DFT results

formula & symmetry & experimental value & functional & remark & result \\
\hline
Rb$_4$PdBr$_2$ & No. 122 & - & DFT-HSE06 & - & computed direct gap E$_g$^dir 1.93 eV \\
KHS (potassium hydrogen sulfide) & No. 11 & KHS (R-3m): formation enthalpy = -63.31 kcal/mol, or -0.9151 eV/atom & rev-vdW-DF2 & - & formation energy from the elements -0.8 eV/atom \\
genthelvite (Zn$_4$Be$_3$Si$_3$O$_{12}$S) & - & - & DFT-r2SCAN & without LO-TO splitting & ω$_{max}$(Γ) 1013 cm^-1 \\
LuTaO$_4$ (lutetium tantalate) & No. 88 & - & r²SCAN+rVV10 & - & formation energy from the elements -3.6 eV/atom \\
CsIO$_3$ (cesium iodate) & No. 217 & - & r²SCAN+rVV10 & - & larger of the average electron and hole effective masses 0.62 m_0; heavier-to-lighter carrier mean effective mass ratio 1.02 \\
delta-cesium tin iodide & - & - & r²SCAN+rVV10 & - & electron DOS mass 1.95 m_0; lightest principal electron mass 0.24 m_0; electron effective mass in the heaviest direction 20.3 m_0; CB to CB+1 separation ΔE at the CBM k-point 0.01 eV; hole density-of-states effective mass 1.73 m_0; hole effective mass in the lightest direction 0.97 m_0 \\
CsTlF$_3$ & No. 225 & - & DFT-HSE06 & - & computed band gap 3.2 eV \\
KNa$_5$As$_2$ & No. 166 & - & DFT-r2SCAN & - & computed Kane energy parameter of the lowest vertical band-to-band transition 8.36 eV \\
Li$_4$CdSb$_2$ & No. 31 & - & r²SCAN+rVV10 & - & cell volume per atom 20 A^3/atom \\
BePo (beryllium polonide) & No. 186 & - & DFT-HSE06 & - & net magnetization 0.0 μB per atom \\
Sc$_2$SF$_2$ & No. 164 & - & DFT-PBEsol & - & computed band gap 0.0 eV \\
InF$_3$ (indium fluoride) & No. 167 & - & r²SCAN+rVV10 & - & net magnetization 0.0 μB per atom \\
PbSc$_2$Br$_4$Cl$_4$ & No. 12 & - & rev-vdW-DF2 & - & D$_{calc}$ 3.86 g/cc; ΔE vs. competing phases 66 meV/atom \\
NaI (sodium iodide) & No. 194 & NaI (Fm-3m): formation enthalpy = -288 kJ/mol (298 K) & r²SCAN+rVV10 & - & formation energy from the elements -1.4 eV/atom \\
Mg$_7$Hg$_4$ & No. 72 & - & DFT-r2SCAN & - & D$_{calc}$ 6.80 g/cc; cohesive energy (E$_{coh}$) 1.41 eV/atom; D(E$_F$) 0.321 per eV per atom \\
RbGeH$_3$ (germylrubidium) & No. 160 & - & DFT-HSE06 & - & computed band gap 2.7 eV \\